With GGA-PBEsol, we obtain for Ti substituting for Cr in K2LiCrF6 (Fm-3m) (1 in 4) a calculated widest band gap in the vicinity of the Fermi level of 2.151 eV and a calculated energy of the lowest unoccupied state relative to the highest occupied state of 0.000 eV.